DFT results

tetragonal Cs₂NiO₂(211) surface [#139] by r2SCAN+U -> surface energy per unit area 0.22 J m⁻²
hexagonal Tc₃Fe₂Si₃(213̄0) surface [#193] by r2SCAN meta-GGA -> surface energy per unit area 2.49 J m⁻²
trigonal SrZn₄Te₅(112̄0) surface [#156] by r2SCAN+rVV10 -> surface energy per unit area 0.26 J m⁻²
six-layer hexagonal BaRuO₃(101̄0) surface by r2SCAN meta-GGA -> surface energy per unit area 1.09 J m⁻²
Chevrel-phase AgMo₆S₈(112̄0) surface by r2SCAN meta-GGA -> surface energy per unit area 0.57 J m⁻²
orthorhombic SrTh₂As₃(010) surface [#71] by r2SCAN+rVV10 -> surface energy per unit area 0.84 J m⁻²
monoclinic NiMnV₄O₁₂(310) surface [#5] by r2SCAN+U -> surface energy per unit area 0.60 J m⁻²
hexagonal Sc₃Pd₂In₃(112̄0) surface [#189] by r2SCAN meta-GGA -> surface energy per unit area 1.30 J m⁻²